Relaxed structures from a DFT study of these cases:
- a 2-atom Zn cluster on TiN(111), with a full layer of F in the places of the next N
- a single Zn adatom on TiN(111), with a full layer of F in the places of the next N
- a 3-atom Zn cluster on TiN(111), with a full layer of F in the places of the next N
- a 4-atom Zn cluster on TiN(111), with a full layer of F in the places of the next N
- a 5-atom Zn cluster on TiN(111), with a full layer of F in the places of the next N
- a 6-atom Zn cluster on TiN(111), with a full layer of F in the places of the next N

They can include metastable forms and reference structures, such as a clean host or a free molecule. Learned potentials proposed many of the starting structures, and made any amorphous part.

A slab (F12N36O12Ti48Zn3), relaxed in r2SCAN+rVV10 with the first 48 atoms held:
111
Lattice="10.3475 0 0 -5.1737 8.9612 0 0 0 27.9" pbc="T T F"
O 1.725 0 2
O 6.898 0 2
O -0.862 1.494 2
O 4.311 1.494 2
O 1.725 2.987 2
O 6.898 2.987 2
O -0.862 4.481 2
O 4.311 4.481 2
O -3.449 5.974 2
O 1.725 5.974 2
O -0.862 7.468 2
O 4.311 7.468 2
Ti 3.449 0 2.95
Ti 8.623 0 2.95
Ti 0.862 1.494 2.95
Ti 6.036 1.494 2.95
Ti -1.725 2.987 2.95
Ti 3.449 2.987 2.95
Ti 0.862 4.481 2.95
Ti 6.036 4.481 2.95
Ti -1.725 5.974 2.95
Ti 3.449 5.974 2.95
Ti -4.312 7.468 2.95
Ti 0.862 7.468 2.95
N 0 0 4.17
N 5.174 0 4.17
N 2.587 1.494 4.17
N 7.761 1.494 4.17
N 0 2.987 4.17
N 5.174 2.987 4.17
N -2.587 4.481 4.17
N 2.587 4.481 4.17
N 0 5.974 4.17
N 5.174 5.974 4.17
N -2.587 7.468 4.17
N 2.587 7.468 4.17
Ti 1.725 0 5.389
Ti 6.898 0 5.389
Ti -0.862 1.494 5.389
Ti 4.311 1.494 5.389
Ti 1.725 2.987 5.389
Ti 6.898 2.987 5.389
Ti -0.862 4.481 5.389
Ti 4.311 4.481 5.389
Ti -3.449 5.974 5.389
Ti 1.725 5.974 5.389
Ti -0.862 7.468 5.389
Ti 4.311 7.468 5.389
N 3.451 0.002 6.625
N 8.624 0.002 6.625
N 0.863 1.496 6.623
N 6.037 1.495 6.623
N -1.723 2.989 6.624
N 3.451 2.989 6.625
N 0.863 4.482 6.623
N 6.037 4.483 6.623
N -1.723 5.976 6.625
N 3.451 5.976 6.624
N -4.311 7.47 6.623
N 0.863 7.47 6.623
Ti 0.004 0.002 7.872
Ti 5.176 0.002 7.872
Ti 2.586 1.494 7.872
Ti 7.76 1.496 7.872
Ti 0.003 2.989 7.87
Ti 5.177 2.989 7.871
Ti 2.586 4.483 7.872
Ti 7.759 4.481 7.871
Ti 0.004 5.977 7.871
Ti 5.177 5.976 7.872
Ti -2.588 7.47 7.872
Ti 2.586 7.469 7.871
N 1.724 0.001 9.078
N 6.896 0.002 9.08
N -0.86 1.495 9.085
N 4.314 1.495 9.088
N 1.724 2.989 9.079
N 6.898 2.989 9.077
N -0.859 4.48 9.085
N 4.315 4.484 9.085
N -3.45 5.975 9.08
N 1.724 5.976 9.077
N -0.86 7.47 9.086
N 4.313 7.469 9.088
Ti 3.442 0 10.17
Ti 8.616 0.003 10.169
Ti 0.869 1.494 10.167
Ti 6.046 1.498 10.171
Ti 3.445 2.992 10.169
Ti 8.615 2.986 10.17
Ti 0.872 4.484 10.169
Ti 6.044 4.479 10.17
Ti -1.728 5.974 10.167
Ti 3.441 5.974 10.17
Ti -4.303 7.471 10.17
Ti 0.87 7.466 10.17
F -0.004 0.011 11.418
F 5.178 0.003 11.412
F 2.587 1.504 11.427
F 7.765 1.496 11.429
F 0.001 2.99 11.414
F 5.173 2.991 11.419
F -2.582 4.484 11.426
F 2.59 4.483 11.429
F 0 5.977 11.418
F 5.173 5.974 11.412
F -2.577 7.46 11.419
F 2.591 7.472 11.427
Zn 3.156 0.202 14.38
Zn -4.345 7.829 14.376
Zn 1.612 0.191 16.592

A slab (F12N36O12Ti48Zn3), relaxed in r2SCAN+rVV10 with the first 48 atoms held:
111
Lattice="10.3475 0 0 -5.1737 8.9612 0 0 0 27.9" pbc="T T F"
O 1.725 0 2
O 6.898 0 2
O -0.862 1.494 2
O 4.311 1.494 2
O 1.725 2.987 2
O 6.898 2.987 2
O -0.862 4.481 2
O 4.311 4.481 2
O -3.449 5.974 2
O 1.725 5.974 2
O -0.862 7.468 2
O 4.311 7.468 2
Ti 3.449 0 2.95
Ti 8.623 0 2.95
Ti 0.862 1.494 2.95
Ti 6.036 1.494 2.95
Ti -1.725 2.987 2.95
Ti 3.449 2.987 2.95
Ti 0.862 4.481 2.95
Ti 6.036 4.481 2.95
Ti -1.725 5.974 2.95
Ti 3.449 5.974 2.95
Ti -4.312 7.468 2.95
Ti 0.862 7.468 2.95
N 0 0 4.17
N 5.174 0 4.17
N 2.587 1.494 4.17
N 7.761 1.494 4.17
N 0 2.987 4.17
N 5.174 2.987 4.17
N -2.587 4.481 4.17
N 2.587 4.481 4.17
N 0 5.974 4.17
N 5.174 5.974 4.17
N -2.587 7.468 4.17
N 2.587 7.468 4.17
Ti 1.725 0 5.389
Ti 6.898 0 5.389
Ti -0.862 1.494 5.389
Ti 4.311 1.494 5.389
Ti 1.725 2.987 5.389
Ti 6.898 2.987 5.389
Ti -0.862 4.481 5.389
Ti 4.311 4.481 5.389
Ti -3.449 5.974 5.389
Ti 1.725 5.974 5.389
Ti -0.862 7.468 5.389
Ti 4.311 7.468 5.389
N 3.45 0.002 6.627
N 8.625 0.001 6.623
N 0.863 1.494 6.623
N 6.036 1.496 6.625
N -1.724 2.989 6.627
N 3.451 2.988 6.623
N 0.862 4.483 6.625
N 6.036 4.481 6.623
N -1.723 5.975 6.623
N 3.45 5.976 6.627
N -4.312 7.47 6.624
N 0.863 7.468 6.623
Ti 0.001 0.004 7.872
Ti 2.584 1.499 7.873
Ti 7.76 1.49 7.873
Ti 0.005 2.986 7.873
Ti 5.174 2.991 7.872
Ti -2.59 4.487 7.873
Ti 2.586 4.477 7.873
Ti 0 5.978 7.872
Ti 5.179 5.973 7.873
Ti -2.587 7.464 7.872
Ti 2.584 7.473 7.873
Ti 0.005 8.96 7.873
N 1.721 0.003 9.088
N 6.899 0 9.067
N -0.859 1.49 9.082
N 4.314 1.499 9.09
N 1.726 2.986 9.067
N 6.896 2.99 9.088
N -0.86 4.485 9.09
N 4.314 4.479 9.082
N -3.449 5.973 9.067
N 1.721 5.976 9.088
N -0.859 7.465 9.083
N 4.312 7.472 9.09
Ti 8.604 0.008 10.171
Ti 0.866 1.512 10.171
Ti 6.049 1.479 10.171
Ti 3.433 2.997 10.171
Ti 8.626 2.979 10.17
Ti 0.875 4.464 10.171
Ti 6.04 4.497 10.171
Ti -1.74 5.98 10.167
Ti 3.449 5.968 10.17
Ti -4.302 7.452 10.167
Ti 0.868 7.485 10.171
Ti -1.721 8.958 10.166
F 0.001 -0.001 11.399
F 5.168 0.005 11.429
F 2.593 1.49 11.42
F 7.763 1.501 11.434
F -0.004 2.991 11.43
F 5.175 2.988 11.4
F -2.581 4.478 11.42
F 2.589 4.488 11.434
F 0.001 5.974 11.399
F 5.168 5.98 11.429
F -2.585 7.475 11.437
F 2.591 7.465 11.421
Zn -3.363 6.114 14.283
Zn -1.032 7.464 14.282
Zn -3.367 8.808 14.281

A slab (F12N36O12Ti48Zn3), relaxed in r2SCAN+rVV10 with the first 48 atoms held:
111
Lattice="10.3475 0 0 -5.1737 8.9612 0 0 0 27.9" pbc="T T F"
O 1.725 0 2
O 6.898 0 2
O -0.862 1.494 2
O 4.311 1.494 2
O 1.725 2.987 2
O 6.898 2.987 2
O -0.862 4.481 2
O 4.311 4.481 2
O -3.449 5.974 2
O 1.725 5.974 2
O -0.862 7.468 2
O 4.311 7.468 2
Ti 3.449 0 2.95
Ti 8.623 0 2.95
Ti 0.862 1.494 2.95
Ti 6.036 1.494 2.95
Ti -1.725 2.987 2.95
Ti 3.449 2.987 2.95
Ti 0.862 4.481 2.95
Ti 6.036 4.481 2.95
Ti -1.725 5.974 2.95
Ti 3.449 5.974 2.95
Ti -4.312 7.468 2.95
Ti 0.862 7.468 2.95
N 0 0 4.17
N 5.174 0 4.17
N 2.587 1.494 4.17
N 7.761 1.494 4.17
N 0 2.987 4.17
N 5.174 2.987 4.17
N -2.587 4.481 4.17
N 2.587 4.481 4.17
N 0 5.974 4.17
N 5.174 5.974 4.17
N -2.587 7.468 4.17
N 2.587 7.468 4.17
Ti 1.725 0 5.389
Ti 6.898 0 5.389
Ti -0.862 1.494 5.389
Ti 4.311 1.494 5.389
Ti 1.725 2.987 5.389
Ti 6.898 2.987 5.389
Ti -0.862 4.481 5.389
Ti 4.311 4.481 5.389
Ti -3.449 5.974 5.389
Ti 1.725 5.974 5.389
Ti -0.862 7.468 5.389
Ti 4.311 7.468 5.389
N 3.449 0.002 6.624
N 8.623 0.001 6.623
N 0.864 1.495 6.625
N 6.037 1.495 6.626
N -1.725 2.989 6.624
N 3.449 2.988 6.623
N 0.864 4.482 6.626
N 6.038 4.481 6.625
N -1.724 5.975 6.623
N 3.449 5.976 6.624
N -4.31 7.469 6.626
N 0.864 7.469 6.625
Ti 5.172 -0.001 7.872
Ti 10.344 0.002 7.872
Ti 2.59 1.496 7.872
Ti 7.766 1.494 7.872
Ti -0.002 2.986 7.873
Ti 5.171 2.989 7.873
Ti -2.584 4.484 7.872
Ti 2.591 4.481 7.872
Ti -0.003 5.977 7.873
Ti 5.171 5.974 7.872
Ti -2.582 7.468 7.873
Ti 2.59 7.47 7.873
N 1.728 0.002 9.09
N 6.901 0 9.086
N -0.864 1.494 9.073
N 4.309 1.496 9.079
N 1.728 2.988 9.086
N 6.901 2.989 9.09
N -0.864 4.482 9.079
N 4.311 4.481 9.073
N -3.445 5.973 9.086
N 1.727 5.977 9.09
N -0.864 7.468 9.073
N 4.309 7.469 9.08
Ti 8.63 0.006 10.167
Ti 0.85 1.5 10.167
Ti 6.027 1.491 10.17
Ti -1.712 2.984 10.17
Ti 3.459 2.994 10.171
Ti 0.855 4.479 10.17
Ti 6.023 4.484 10.171
Ti -1.714 5.979 10.171
Ti 3.463 5.969 10.17
Ti 0.847 7.472 10.171
Ti 6.029 7.462 10.166
Ti -1.709 8.957 10.17
F 0.006 0 11.429
F 5.178 0.003 11.433
F 2.587 1.494 11.407
F 7.758 1.498 11.416
F 0.003 2.991 11.432
F 5.179 2.987 11.426
F -2.588 4.482 11.407
F 2.584 4.483 11.416
F 0.005 5.974 11.426
F 5.176 5.977 11.433
F -2.589 7.471 11.416
F 2.586 7.467 11.406
Zn 0.797 1.346 14.287
Zn -4.367 7.614 14.291
Zn 3.643 8.952 14.282

A slab (F12N36O12Ti48Zn3), relaxed in r2SCAN+rVV10 with the first 48 atoms held:
111
Lattice="10.3475 0 0 -5.1737 8.9612 0 0 0 27.9" pbc="T T F"
O 1.725 0 2
O 6.898 0 2
O -0.862 1.494 2
O 4.311 1.494 2
O 1.725 2.987 2
O 6.898 2.987 2
O -0.862 4.481 2
O 4.311 4.481 2
O -3.449 5.974 2
O 1.725 5.974 2
O -0.862 7.468 2
O 4.311 7.468 2
Ti 3.449 0 2.95
Ti 8.623 0 2.95
Ti 0.862 1.494 2.95
Ti 6.036 1.494 2.95
Ti -1.725 2.987 2.95
Ti 3.449 2.987 2.95
Ti 0.862 4.481 2.95
Ti 6.036 4.481 2.95
Ti -1.725 5.974 2.95
Ti 3.449 5.974 2.95
Ti -4.312 7.468 2.95
Ti 0.862 7.468 2.95
N 0 0 4.17
N 5.174 0 4.17
N 2.587 1.494 4.17
N 7.761 1.494 4.17
N 0 2.987 4.17
N 5.174 2.987 4.17
N -2.587 4.481 4.17
N 2.587 4.481 4.17
N 0 5.974 4.17
N 5.174 5.974 4.17
N -2.587 7.468 4.17
N 2.587 7.468 4.17
Ti 1.725 0 5.389
Ti 6.898 0 5.389
Ti -0.862 1.494 5.389
Ti 4.311 1.494 5.389
Ti 1.725 2.987 5.389
Ti 6.898 2.987 5.389
Ti -0.862 4.481 5.389
Ti 4.311 4.481 5.389
Ti -3.449 5.974 5.389
Ti 1.725 5.974 5.389
Ti -0.862 7.468 5.389
Ti 4.311 7.468 5.389
N 3.45 0 6.624
N 8.623 0.001 6.624
N 0.862 1.494 6.625
N 6.036 1.494 6.623
N -1.724 2.987 6.623
N 3.449 2.988 6.624
N 0.863 4.481 6.623
N 6.036 4.481 6.625
N -1.724 5.975 6.625
N 3.449 5.974 6.624
N -4.311 7.468 6.623
N 0.862 7.469 6.625
Ti 5.173 0.002 7.873
Ti 2.589 1.492 7.873
Ti 7.76 1.494 7.873
Ti -0.001 2.99 7.875
Ti 5.174 2.985 7.875
Ti -2.586 4.48 7.873
Ti 2.586 4.482 7.873
Ti 0 5.973 7.873
Ti 5.172 5.976 7.873
Ti -2.588 7.469 7.874
Ti 2.588 7.467 7.876
Ti -5.173 8.959 7.872
N 6.898 0.002 9.085
N 4.312 1.494 9.078
N 9.483 1.495 9.084
N 1.725 2.99 9.084
N 6.898 2.986 9.079
N -0.861 4.48 9.078
N 4.311 4.482 9.086
N -3.449 5.975 9.084
N 1.725 5.974 9.079
N -0.863 7.468 9.085
N 4.312 7.467 9.078
N -3.448 8.959 9.079
Ti 3.45 0.007 10.167
Ti 0.864 1.491 10.163
Ti 6.032 1.498 10.171
Ti -1.729 2.994 10.17
Ti 3.452 2.983 10.17
Ti 0.86 4.487 10.17
Ti 6.04 4.478 10.17
Ti -1.72 5.965 10.17
Ti 3.447 5.98 10.171
Ti 0.865 7.464 10.17
Ti 6.031 7.47 10.166
Ti 3.451 8.956 10.17
F 0.005 0.006 11.425
F 2.58 1.493 11.426
F 7.762 1.493 11.415
F 0 2.987 11.414
F 5.173 2.989 11.424
F -2.588 4.482 11.427
F 2.587 4.48 11.416
F 0 5.977 11.424
F 5.174 5.972 11.416
F -2.587 7.469 11.412
F 2.587 7.47 11.425
F 0.002 8.96 11.417
Zn 3.099 0.288 14.309
Zn 0.756 1.638 14.336
Zn -4.444 7.894 14.31

A slab (F12N36O12Ti48Zn3), relaxed in RPBE with the first 48 atoms held:
111
Lattice="10.3475 0 0 -5.1737 8.9612 0 0 0 27.9" pbc="T T F"
O 1.725 0 2
O 6.898 0 2
O -0.862 1.494 2
O 4.311 1.494 2
O 1.725 2.987 2
O 6.898 2.987 2
O -0.862 4.481 2
O 4.311 4.481 2
O -3.449 5.974 2
O 1.725 5.974 2
O -0.862 7.468 2
O 4.311 7.468 2
Ti 3.449 0 2.95
Ti 8.623 0 2.95
Ti 0.862 1.494 2.95
Ti 6.036 1.494 2.95
Ti -1.725 2.987 2.95
Ti 3.449 2.987 2.95
Ti 0.862 4.481 2.95
Ti 6.036 4.481 2.95
Ti -1.725 5.974 2.95
Ti 3.449 5.974 2.95
Ti -4.312 7.468 2.95
Ti 0.862 7.468 2.95
N 0 0 4.17
N 5.174 0 4.17
N 2.587 1.494 4.17
N 7.761 1.494 4.17
N 0 2.987 4.17
N 5.174 2.987 4.17
N -2.587 4.481 4.17
N 2.587 4.481 4.17
N 0 5.974 4.17
N 5.174 5.974 4.17
N -2.587 7.468 4.17
N 2.587 7.468 4.17
Ti 1.725 0 5.389
Ti 6.898 0 5.389
Ti -0.862 1.494 5.389
Ti 4.311 1.494 5.389
Ti 1.725 2.987 5.389
Ti 6.898 2.987 5.389
Ti -0.862 4.481 5.389
Ti 4.311 4.481 5.389
Ti -3.449 5.974 5.389
Ti 1.725 5.974 5.389
Ti -0.862 7.468 5.389
Ti 4.311 7.468 5.389
N 3.449 0 6.662
N 8.624 0 6.658
N 0.862 1.492 6.658
N 6.035 1.495 6.659
N -1.725 2.987 6.662
N 3.45 2.987 6.658
N 0.861 4.482 6.659
N 6.036 4.48 6.658
N -1.723 5.974 6.658
N 3.449 5.974 6.662
N -4.312 7.469 6.659
N 0.862 7.467 6.658
Ti 0 0.002 7.926
Ti 2.583 1.498 7.925
Ti 7.759 1.489 7.924
Ti 0.005 2.985 7.924
Ti 5.173 2.989 7.926
Ti -2.59 4.485 7.925
Ti 2.586 4.476 7.924
Ti 0 5.976 7.926
Ti 5.179 5.972 7.924
Ti -2.588 7.463 7.923
Ti 2.584 7.472 7.925
Ti 0.005 8.959 7.924
N 1.725 2.986 9.142
N -3.449 5.973 9.141
N 1.725 8.96 9.142
N 1.721 0.001 9.166
N -0.86 1.49 9.161
N 4.313 1.497 9.169
N 6.894 2.988 9.166
N -0.861 4.484 9.169
N 4.314 4.477 9.161
N 1.721 5.975 9.167
N -0.86 7.464 9.161
N 4.313 7.471 9.169
Ti 8.603 0.006 10.27
Ti 0.868 1.512 10.27
Ti 6.049 1.476 10.27
Ti 3.43 2.993 10.27
Ti 8.624 2.981 10.269
Ti 0.875 4.463 10.27
Ti 6.041 4.499 10.27
Ti -1.744 5.981 10.27
Ti 3.451 5.968 10.269
Ti -4.298 7.45 10.27
Ti 0.868 7.486 10.27
Ti -1.723 8.955 10.268
F 5.168 0.001 11.584
F 2.59 1.488 11.576
F 7.762 1.498 11.587
F -0.005 2.989 11.584
F 5.174 2.986 11.551
F -2.584 4.477 11.576
F 2.588 4.485 11.587
F -0.001 5.974 11.551
F 5.169 5.976 11.584
F -2.586 7.473 11.589
F 2.59 7.463 11.576
F -5.173 8.96 11.551
Zn 1.714 0.019 15.794
Zn 6.892 5.953 15.798
Zn -0.836 7.471 15.797

A slab (F12N36O12Ti48Zn3), relaxed in PBEsol with the first 48 atoms held:
111
Lattice="10.3475 0 0 -5.1737 8.9612 0 0 0 27.9" pbc="T T F"
O 1.725 0 2
O 6.898 0 2
O -0.862 1.494 2
O 4.311 1.494 2
O 1.725 2.987 2
O 6.898 2.987 2
O -0.862 4.481 2
O 4.311 4.481 2
O -3.449 5.974 2
O 1.725 5.974 2
O -0.862 7.468 2
O 4.311 7.468 2
Ti 3.449 0 2.95
Ti 8.623 0 2.95
Ti 0.862 1.494 2.95
Ti 6.036 1.494 2.95
Ti -1.725 2.987 2.95
Ti 3.449 2.987 2.95
Ti 0.862 4.481 2.95
Ti 6.036 4.481 2.95
Ti -1.725 5.974 2.95
Ti 3.449 5.974 2.95
Ti -4.312 7.468 2.95
Ti 0.862 7.468 2.95
N 0 0 4.17
N 5.174 0 4.17
N 2.587 1.494 4.17
N 7.761 1.494 4.17
N 0 2.987 4.17
N 5.174 2.987 4.17
N -2.587 4.481 4.17
N 2.587 4.481 4.17
N 0 5.974 4.17
N 5.174 5.974 4.17
N -2.587 7.468 4.17
N 2.587 7.468 4.17
Ti 1.725 0 5.389
Ti 6.898 0 5.389
Ti -0.862 1.494 5.389
Ti 4.311 1.494 5.389
Ti 1.725 2.987 5.389
Ti 6.898 2.987 5.389
Ti -0.862 4.481 5.389
Ti 4.311 4.481 5.389
Ti -3.449 5.974 5.389
Ti 1.725 5.974 5.389
Ti -0.862 7.468 5.389
Ti 4.311 7.468 5.389
N 3.449 0.001 6.615
N 8.624 0 6.611
N 0.862 1.493 6.611
N 6.036 1.495 6.612
N -1.724 2.988 6.615
N 3.451 2.987 6.611
N 0.862 4.482 6.612
N 6.036 4.48 6.611
N -1.723 5.974 6.611
N 3.449 5.975 6.615
N -4.312 7.47 6.612
N 0.863 7.467 6.611
Ti 0.001 0.003 7.848
Ti 2.584 1.498 7.849
Ti 7.76 1.49 7.849
Ti 0.005 2.986 7.849
Ti 5.174 2.99 7.848
Ti -2.59 4.486 7.849
Ti 2.586 4.477 7.849
Ti 0 5.978 7.848
Ti 5.179 5.973 7.849
Ti -2.587 7.464 7.848
Ti 2.584 7.473 7.849
Ti 0.005 8.96 7.849
N 6.899 0 9.036
N 1.726 2.986 9.036
N -3.449 5.973 9.037
N 1.722 0.002 9.057
N -0.86 1.491 9.051
N 4.313 1.498 9.058
N 6.896 2.989 9.056
N -0.861 4.484 9.058
N 4.314 4.479 9.051
N 1.721 5.976 9.056
N -0.86 7.465 9.052
N 4.312 7.472 9.058
Ti 8.605 0.007 10.126
Ti 0.866 1.511 10.126
Ti 6.048 1.48 10.126
Ti 3.433 2.995 10.126
Ti 8.625 2.98 10.126
Ti 0.874 4.465 10.126
Ti 6.039 4.496 10.126
Ti -1.74 5.979 10.124
Ti 3.45 5.968 10.126
Ti -4.303 7.453 10.124
Ti 0.868 7.484 10.126
Ti -1.722 8.958 10.123
F 0.001 0 11.361
F 5.169 0.003 11.387
F 2.591 1.491 11.38
F 7.762 1.499 11.389
F -0.004 2.99 11.386
F 5.175 2.988 11.359
F -2.583 4.478 11.38
F 2.588 4.486 11.389
F 0 5.974 11.361
F 5.17 5.978 11.387
F -2.585 7.473 11.396
F 2.59 7.465 11.378
Zn -3.364 6.113 14.385
Zn -1.03 7.465 14.385
Zn -3.367 8.81 14.385

A slab (F12N36O12Ti48Zn4), relaxed in r2SCAN+rVV10 with the first 48 atoms held:
112
Lattice="10.3475 0 0 -5.1737 8.9612 0 0 0 27.9" pbc="T T F"
O 1.725 0 2
O 6.898 0 2
O -0.862 1.494 2
O 4.311 1.494 2
O 1.725 2.987 2
O 6.898 2.987 2
O -0.862 4.481 2
O 4.311 4.481 2
O -3.449 5.974 2
O 1.725 5.974 2
O -0.862 7.468 2
O 4.311 7.468 2
Ti 3.449 0 2.95
Ti 8.623 0 2.95
Ti 0.862 1.494 2.95
Ti 6.036 1.494 2.95
Ti -1.725 2.987 2.95
Ti 3.449 2.987 2.95
Ti 0.862 4.481 2.95
Ti 6.036 4.481 2.95
Ti -1.725 5.974 2.95
Ti 3.449 5.974 2.95
Ti -4.312 7.468 2.95
Ti 0.862 7.468 2.95
N 0 0 4.17
N 5.174 0 4.17
N 2.587 1.494 4.17
N 7.761 1.494 4.17
N 0 2.987 4.17
N 5.174 2.987 4.17
N -2.587 4.481 4.17
N 2.587 4.481 4.17
N 0 5.974 4.17
N 5.174 5.974 4.17
N -2.587 7.468 4.17
N 2.587 7.468 4.17
Ti 1.725 0 5.389
Ti 6.898 0 5.389
Ti -0.862 1.494 5.389
Ti 4.311 1.494 5.389
Ti 1.725 2.987 5.389
Ti 6.898 2.987 5.389
Ti -0.862 4.481 5.389
Ti 4.311 4.481 5.389
Ti -3.449 5.974 5.389
Ti 1.725 5.974 5.389
Ti -0.862 7.468 5.389
Ti 4.311 7.468 5.389
N 3.453 0.001 6.624
N 8.625 0.003 6.632
N 0.862 1.497 6.624
N 6.036 1.494 6.621
N -1.721 2.988 6.624
N 3.451 2.991 6.632
N 0.862 4.481 6.621
N 6.035 4.485 6.624
N -1.723 5.977 6.632
N 3.453 5.975 6.624
N -4.312 7.468 6.621
N 0.861 7.472 6.624
Ti 5.177 0.008 7.871
Ti 2.583 1.487 7.871
Ti 7.754 1.503 7.873
Ti 0.004 2.994 7.87
Ti 5.186 2.985 7.871
Ti 2.579 4.49 7.872
Ti 7.757 4.473 7.87
Ti 0.011 5.973 7.873
Ti 5.178 5.981 7.872
Ti -2.594 7.477 7.871
Ti 2.583 7.46 7.87
Ti -5.162 8.959 7.872
N 1.725 0.001 9.048
N 6.899 2.985 9.048
N 1.722 5.973 9.047
N 6.89 0.004 9.091
N -0.858 1.502 9.102
N 4.319 1.489 9.09
N 1.717 2.992 9.091
N -0.856 4.476 9.09
N 4.316 4.489 9.103
N 6.89 5.978 9.091
N -0.858 7.476 9.102
N 4.319 7.463 9.09
Ti 3.409 0.013 10.175
Ti 0.893 1.466 10.175
Ti 6.053 1.527 10.174
Ti 3.446 2.976 10.171
Ti 8.583 3 10.175
Ti 6.068 4.448 10.173
Ti 0.879 4.514 10.173
Ti -1.729 5.965 10.171
Ti 3.405 5.99 10.173
Ti 0.893 7.439 10.175
Ti -4.291 7.504 10.171
Ti 3.444 8.95 10.171
F 5.175 0.003 11.376
F 10.336 0.01 11.435
F 7.773 1.487 11.431
F 0.001 2.989 11.377
F 5.162 2.993 11.434
F 2.597 4.473 11.432
F -0.012 5.981 11.433
F 5.175 5.976 11.357
F -2.574 7.461 11.432
F 2.594 1.508 11.455
F -2.577 4.494 11.456
F 2.593 7.483 11.456
Zn 4.169 4.881 14.412
Zn 6.631 5.663 14.412
Zn 4.723 7.404 14.413
Zn 5.175 5.983 16.534

A slab (F12N36O12Ti48Zn4), relaxed in r2SCAN+rVV10 with the first 48 atoms held:
112
Lattice="10.3475 0 0 -5.1737 8.9612 0 0 0 27.9" pbc="T T F"
O 1.725 0 2
O 6.898 0 2
O -0.862 1.494 2
O 4.311 1.494 2
O 1.725 2.987 2
O 6.898 2.987 2
O -0.862 4.481 2
O 4.311 4.481 2
O -3.449 5.974 2
O 1.725 5.974 2
O -0.862 7.468 2
O 4.311 7.468 2
Ti 3.449 0 2.95
Ti 8.623 0 2.95
Ti 0.862 1.494 2.95
Ti 6.036 1.494 2.95
Ti -1.725 2.987 2.95
Ti 3.449 2.987 2.95
Ti 0.862 4.481 2.95
Ti 6.036 4.481 2.95
Ti -1.725 5.974 2.95
Ti 3.449 5.974 2.95
Ti -4.312 7.468 2.95
Ti 0.862 7.468 2.95
N 0 0 4.17
N 5.174 0 4.17
N 2.587 1.494 4.17
N 7.761 1.494 4.17
N 0 2.987 4.17
N 5.174 2.987 4.17
N -2.587 4.481 4.17
N 2.587 4.481 4.17
N 0 5.974 4.17
N 5.174 5.974 4.17
N -2.587 7.468 4.17
N 2.587 7.468 4.17
Ti 1.725 0 5.389
Ti 6.898 0 5.389
Ti -0.862 1.494 5.389
Ti 4.311 1.494 5.389
Ti 1.725 2.987 5.389
Ti 6.898 2.987 5.389
Ti -0.862 4.481 5.389
Ti 4.311 4.481 5.389
Ti -3.449 5.974 5.389
Ti 1.725 5.974 5.389
Ti -0.862 7.468 5.389
Ti 4.311 7.468 5.389
N 3.449 0 6.623
N 8.623 0.001 6.624
N 0.863 1.494 6.626
N 6.037 1.493 6.625
N -1.725 2.987 6.623
N 3.448 2.988 6.624
N 0.863 4.48 6.625
N 6.037 4.481 6.626
N -1.725 5.974 6.624
N 3.448 5.974 6.623
N -4.311 7.468 6.625
N 0.863 7.468 6.626
Ti 5.171 0.002 7.873
Ti 2.591 1.494 7.872
Ti 7.762 1.495 7.872
Ti -0.003 2.989 7.874
Ti 5.172 2.986 7.873
Ti -2.584 4.48 7.874
Ti 2.588 4.483 7.874
Ti -0.002 5.973 7.872
Ti 5.171 5.976 7.873
Ti -2.585 7.469 7.873
Ti 2.59 7.468 7.873
Ti 5.173 8.96 7.875
N 1.727 -0.001 9.085
N 6.9 0.002 9.087
N 4.309 1.494 9.073
N 9.483 1.495 9.081
N 1.726 2.989 9.086
N 6.902 2.987 9.084
N -0.863 4.48 9.073
N 4.309 4.482 9.08
N -3.447 5.976 9.086
N 1.728 5.973 9.084
N -0.866 7.469 9.08
N 4.31 7.467 9.074
Ti 3.453 0.006 10.168
Ti 0.857 1.493 10.17
Ti 6.025 1.5 10.164
Ti -1.716 2.994 10.171
Ti 3.459 2.984 10.168
Ti 0.851 4.483 10.17
Ti 6.03 4.48 10.169
Ti -1.714 5.968 10.169
Ti 3.458 5.979 10.171
Ti 0.857 7.462 10.164
Ti 6.024 7.469 10.17
Ti 3.46 8.956 10.168
F 0.006 0.002 11.423
F 5.181 -0.001 11.426
F 2.586 1.499 11.417
F 7.755 1.493 11.41
F 0.003 2.987 11.423
F 5.174 2.99 11.428
F 2.586 4.481 11.408
F 7.757 4.481 11.417
F 0.001 5.977 11.429
F 5.176 5.973 11.424
F -2.586 7.463 11.407
F 2.58 7.47 11.419
Zn 8.502 0.08 14.322
Zn 5.839 1.329 14.276
Zn 0.731 7.668 14.277
Zn -1.847 8.925 14.329
